Simulation summary

Within LAK on r2SCAN geometries, an O atom (bonded to 3 Ga at 1.84 to 2.03 Å) (the higher in coupling of 2 such) in amorphous Ga-Zn oxide (Ga:Zn = 5:1) (defect-free, quenched sample 4) (remark: such values missed their lab check; a learned potential made the glass) is found to have a ¹⁷O quadrupole coupling C_Q (eQV_zz/h) of 5.07 MHz. the reaction Co(iPr-amd)2* → Co(CH3CH(CH2)NC(CH3)NCH(CH3)CH3)(iPr-amd)* + H* on Co/Si-terminated CoSi(100) precovered with 10.2 H per nm² (1.56 nm² cell, iPr-amd: N,N'-diisopropylacetamidinate) was studied in RPBE//rev-vdW-DF2 (remark: close to its periodic image, so may depend on the cell's size; may be bound too weakly, as this method favours another spin; the reactant is unbound in this method, so this means little), where its transition-state energy relative to the adsorbed reactant equals 0.82 eV. Within ωB97M-V/C-PCM//B3LYP-D4, the aqueous cleavage of the Zn-O bond of Zn(OH)(H2O)2-OSn(OH)3 (a cluster model of an oxide of In, Ga, Zn or Sn, such as IGZO or ITO) by acid hydrolysis with H3O⁺ (with 3 extra water molecules treated explicitly, 1 mol L⁻¹ etchant, via hydrolysis) (remark: this method missed its lab check; includes the metal's uptake of water; the metal may hold too few waters; forms with a further bridge, which can be much lower, were left out) is found to have a free energy of the product complex with respect to the isolated reactants at 25 °C of -131.4 kJ mol⁻¹. Within PBEsol ΔSCF on r2SCAN+rVV10 geometries, a C atom (bonded to 3 H and S; one of 2 alike) of intact adsorbed Me2S2 on pristine copper (111) substrate (at a coverage of 1.14/nm²) (remark: its lab check passed, but had no case like this; at best metastable, as a reacted form is lower) is found to have a C 1s binding energy (referenced to the Fermi level, calibrated to one measured line) of 285.40 eV. Within r2SCAN+rVV10//rev-vdW-DF2, the reaction Ru(cod)(CO)3* → Ru(cyclo[CCH2CH2CHCHCH2CH2CH])(CO)3* + H* on Ru(0001) precovered with 7.5 O per nm² (1.59 nm² cell, cod: 1,5-cyclooctadiene) (remark: the same calculation in rev-vdW-DF2 missed its lab check on clean surfaces' barriers; a ligand is bound by another atom than usual) is found to have a transition-state energy relative to the adsorbed reactant of 0.66 eV. Cu interstitial near the amorphous Al2O3/amorphous InGa3Zn2O8 interface (host a-InGa3Zn2O8, depth from interface 2: 1.0 Å, bonded neighbors: 4 O at q = +3, 2 O at q = +1) was studied in HSE06 (remark: one site in one model; includes a wider rearrangement of the stack; the defect moves or rebonds away from this site; not converged with the cell's size), where its U_eff (q = +2) equals 2.21 eV. Within HSE06 ΔSCF on r2SCAN+rVV10 geometries, an F atom (bonded to Si; one of 2 alike) of intact adsorbed SiF2 on OH- and H-passivated Si(100)-2×1 (one of each per dimer, OH lining one side of the row and H the other) (at a coverage of 0.85/nm²) (remark: its lab check passed, but had no case like this; the surface is metastable, as it has a lower form; at best metastable, as a reacted form is lower) is found to have a F 1s core-level binding energy (CLBE, from the surface's pre-adsorption vacuum level, aligned to one measured peak) of 689.74 eV. Within HSE06-D3(BJ)//r2SCAN+rVV10, the reaction O-V(C5H5)* + H2O → O-V(OH)* + CpH (co-reactant's ligand exchange; following O-H* + VCp2 → O-V(C5H5)* + CpH; the grafted V is bonded to one O and one OH of the surface) on α-cristobalite SiO2(101) with 4.9 single silanols per nm² (1.63 nm² cell) (remark: not checked against measurements) is found to have an adsorption energy before reaction (negative if bound) of -0.83 eV, a reaction energy ΔE, separated reactants → separated products of 0.98 eV, a reaction energy at the most stable site found, from separated reactants to separated products of 0.92 eV, a reaction energy from separated reactants to adsorbed products, before desorption of -0.02 eV and an E_des of the gaseous product of 1.00 eV. Within RPBE//r2SCAN+rVV10, the reaction O(surface) + 2 HBr(g) → 2 Br(surface) + H2O(g) on initially bare bixbyite Y2O3(111) surface after replacement of 6.2 O/nm² with Br (2 Br per O replaced) (A = 1.94 nm² per surface cell) (remark: not checked against measurements; a rebuilt layer, which a real surface needn't reach) is found to have an average reaction energy from zero to this coverage of -1.15 eV and a mean reaction energy between 4.6 nm⁻² and this coverage of 0.04 eV. The Mg-Ga pair (MgIn–GaIn) in bixbyite diindium trioxide (charge 0, spin 1/2, on the In site with 6 O at a mean 2.18 Å and the In site with 6 O at a mean 2.19 Å, about C1 symmetry, nucleus: Ga with 6 O at 2.00 to 2.15 Å, part of the defect, 2.15 Å from the atom with the most spin) was studied in r2SCAN on HSE06 geometries (remark: a lower, rearranged state exists), where its ⁶⁹Ga quadrupole coupling constant equals 13.2 MHz and its Voronoi spin population of the atom equals -0.007 electrons. Mg replacing Al in the TiN(001) / a-Al2O3 / TiN(001) stack with 5.2 O atoms per nm² in excess (interface #1, 2.4 Å from the electrode's outermost atomic layer, first shell of 1 N and 5 O, 8.6×10¹³/cm²) was studied in LAK (remark: one site in one model), where its ΔN_Bader of the electrode due to the defect (positive for electrons gained) equals -0.40 and its net atomic charge of Mg from Bader analysis equals 1.76 e. An O atom (bonded to 1 In and 2 Ga; 3.38 Å from the defect) at an O vacancy (charge 0; the missing O was bonded to 2 Ga and 1 Zn; nearest metals Ga at 1.5 Å, Ga at 1.6 Å, Zn at 2.7 Å, Ga at 3.0 Å and Ga at 3.5 Å) in In-Ga-Zn oxide (amorphous, 1:4:1 metal atomic ratio) was studied in r2SCAN (remark: such values missed their lab check; a learned potential made the glass), where its ¹⁷O quadrupole coupling C_Q (eQV_zz/h) equals 5.48 MHz and its electric-field-gradient (EFG) asymmetry η equals 0.15. the surface reaction SiI2OH* → SiI2* + OH* on tetragonal MoSi2(110) (Mo/Si termination) was studied in harmonic transition-state theory on optB88-vdW//rev-vdW-DF2 (remark: the same calculation in rev-vdW-DF2 missed its lab check on barriers), where its base-10 logarithm of the forward reaction rate constant in s⁻¹ at 200 °C equals 0.7, its base-10 logarithm of the forward reaction rate constant in s⁻¹ at 300 °C equals 2.7, its base-10 logarithm of the forward reaction rate constant in s⁻¹ at 400 °C equals 4.0 and its log10 of the reverse rate coefficient in s⁻¹ per surface site at 300 °C, for unit coverages of the reacting species equals 8.1. a Janus monolayer of SnS-type SiGeSe2 with the SiSe half above and the GeSe half below (undistorted form, cell fixed to the polar phase) was studied in LDA (remark: not checked against measurements; the gap closes, so it's sensitive to the k-mesh), where its energy referenced to the polar state equals 55.11 meV per 4-atom cell. MoI4 adsorbed on NH-precovered Mo(110) with 10.7 NH per nm² (lateral cell area: 1.12 nm²) was studied in RPBE//rev-vdW-DF2 (remark: the same calculation in rev-vdW-DF2 missed its lab check on clean surfaces; the layer rearranges into a higher form than its reference, and a lower one may exist), where its ΔE_ads (negative for stable adsorption) equals -0.22 eV. An H atom (neighbours Ga at 1.63 Å (which has 3 O), Zn at 1.90 Å (3 O); nearest O at 2.84 and 2.92 Å) at an O vacancy holding one H (charge +1; as H on metal; the missing O was bonded to 1 Ga and 2 Zn; nearest metals Ga at 1.7 Å, Zn at 2.0 Å, Zn at 2.2 Å, Zn at 2.9 Å and Zn at 3.8 Å) in a-Ga-Zn-O (cation ratio Ga:Zn = 1:1) was studied in HSE06 on r2SCAN geometries (remark: such values missed their lab check, which had only other elements; a learned potential made the glass), where its ²H NMR quadrupolar coupling parameter C_Q equals 0.068 MHz and its electric-field-gradient (EFG) asymmetry η equals 0.33.